Computed values

According to PBEsol on HSE06 geometries, a Ru_Si center in 4H-SiC [P6_3mc] (4H polytype, charge -1, spin 1/2, on the hexagonal site of Si, about Cs symmetry, nucleus: Si with 4 C at 1.85 to 1.90 Å, 3.09 Å from the atom with the most spin, mean of 2 alike) (remark: the isotropic part lacks core polarization) has a ²⁹Si a_iso of -17.4 MHz and a ²⁹Si dipolar hyperfine coupling T (A∥ = a_iso + 2T) of -1.10 MHz.